Computed values

crystal  space group  case  theory  remark  result
SiH3Me adsorbed on bare Cu(111)  -  undissociated, 1.14 molecules/nm²  r2SCAN+rVV10  this method missed its lab check  adsorption energy (negative if bound) -0.68 eV
gas-phase dissociative electron attachment e⁻ + TiCpCl2 → TiCl2 + Cp⁻  -  -  r2SCAN-D4//ωB97X-D3(BJ)  not checked against measurements  thermochemical threshold energy at 0 K 2.36 eV
WN  Pm-3m  H bound to the N vacancy, H adjacent to 4 W  DFT-r2SCAN  -  vibrational energy ħω of H in the fixed host (lowest of three modes) 102 meV; vibrational energy ħω of H in the fixed host (middle of three modes) 111 meV; vibrational energy ħω of H in the fixed host (highest of three modes) 111 meV
C replacing Si at the Σ5 (210) symmetric tilt boundary about [001] in fluorite-structured NiSi2  -  one segregated atom for every 1.30 nm² of boundary  RPBE  not checked against measurements; the cut leaves faces that lie above the crystal's plain ones  Rice-Wang change in the work of separation per solute atom (negative if embrittling) (solute at its most stable site on either fracture surface) -0.14 eV